Computed values

Al6AsNSb4 (P3m1)
functional: PET-OMAD-S (machine-learned potential)
E_form: -0.1 eV atom⁻¹

Be4TeSe3 (P-43m)
functional: PW91
orientationally averaged electronic relative permittivity εr,∞: 6.433
mean long-wavelength refractive index: 2.536
double refraction (ne − no): 0.000

Ge3SiO8 (P2/m), neutral germanium vacancy (site 2 of 2), supercell of 48 atoms
functional: LDA
remark: doubtful: the moment doesn't fit the electron count, so bands are partly filled on this k-mesh
total magnetic moment per cell: 2.8 μ_B
largest local spin magnetic moment μ_spin: 0.340 μ_B

Ga2SeS (C2/m), sheet, 1 layer
functional: LDA
calculated energy band gap: 2.0 eV

V4ON3 (Pm-3m)
functional: PBEsol
remark: doubtful: it includes the strain energy of another functional's geometry
E_form: -1.5 eV atom⁻¹

ScBi2FeO6 (R3), lead at the bismuth position (site 1 of 2), 1 of 6 replaced
functional: PBE
total magnetic moment per cell: 12.01 μ_B
largest local spin magnetic moment μ_spin: 3.951 μ_B

C54 TiGe2 (Fddd), (100) surface, 5.1 Å film
functional: LDA
density of states N(E) averaged over approximately EF ± 0.2 eV: 0.509 states/eV per atom

WTeS (C2/m), two-dimensional structure, number of layers: 2
functional: PBE+D3(BJ)
calculated min. direct gap: 1.130 eV